DFT results

When GeZn₃ (I4/mmm) is calculated with DFT (r2SCAN), the volume is 15.5 Å³/atom.
We ran DFT (PBE) on LiCaMg2 (P4/mmm) and found that its lowest optical phonon at the zone centre (negative if imaginary) is 143.2 cm⁻¹.
We ran DFT (PBE) on CdNa₄Tl₃ (P4̄m2) (-1% (100) biaxial strain) and found that its volume is 27.0 Å³/atom.
We ran rVV10 on SnGeO2 (P4/nmm) (+1.5% biaxial strain in the (001) plane, other dimensions held) and found that its mean distance to the nearest neighbour is 2.203 Å, its shortest distance from Sn to its first shell of neighbours is 2.256 Å and its longest distance from Sn to its first shell of neighbours is 2.256 Å.
When Ge₂Mn₆Sn₄Tm (P6/mmm) is calculated with DFT (PBE) (remark: 4f levels left out), the calculated gap between filled and empty bands at the mesh's k-points, which can be wider than the band gap (0 if under 0.1 eV) is 0.00 eV.
When γ-indium monoselenide is calculated with PBE+D3(BJ), the lattice constant a is 4.038 Å, the lattice constant c is 24.92 Å, the density is 5.487 g/cm³, the mean distance to the nearest neighbour is 2.662 Å, the shortest distance from In to its first shell of neighbours is 2.662 Å and the longest distance from In to its first shell of neighbours is 2.793 Å. Measurements on it find a = 4.015 Å (rhombohedral) and a density of 5.59 g/cm³ (rhombohedral).
We ran DFT (r2SCAN) on BFeO₄Pt (Pnma) and found that its net magnetic moment is 0.00 μB/atom.
We ran DFT (PBE) on ZnAl (R-3m) (+1% biaxial strain in the (0001) plane) and found that its volume is 16.0 Å³/atom.
When a sheet of PTeSbSe2 is calculated with hybrid DFT (HSE06) (remark: doubtful: the step to a band edge, which was taken from another method's bands, may not hold here), the ionization energy is 5.06 eV.
We ran DFT (PBE) on AsW (P6₃mc) and found that its density of states within about 0.2 eV of the Fermi level is 0.991 states/eV per atom and its mean Fermi velocity is 3.351 10⁵ m/s.
We ran DFT (PBEsol) on Ba₂NbS₆Ti (P3̄m1) and found that its volume is 22.4 Å³/atom.
When Al₉Pt₂ (P2₁/c) (under biaxial strain of +2.25% in the (001) plane, other dimensions fixed) is calculated with DFT (PBEsol), the density of states within about 0.4 eV of the Fermi level is 0.288 states/eV per atom and the mean in-plane stress, positive in tension is 5.962 GPa.